Simulation summary

| crystal | space group | theory | density [g/cm³] | energy above competing phases [meV/atom] | cohesive energy [eV/atom] |
|---|---|---|---|---|---|
| monoclinic LuAu3O6 | C2/m, monoclinic | DFT-r2SCAN | 10.30 | -25 | 4.28 |